Simulation summary

- vapor-phase oxidative addition (OA) step CuI + N2H4 → Cu(NH2)2I: ωB97X-D3(BJ) Hirshfeld charge of Cu in the first reactant 0.36 e, bond length r(N–N) for the reacting bond of reactant 2 1.42 Å, order of the reacting nitrogen-nitrogen bond in the second reactant from Mayer analysis 1.08, Hirshfeld partial charge on N at the reaction site of the second reactant -0.23 e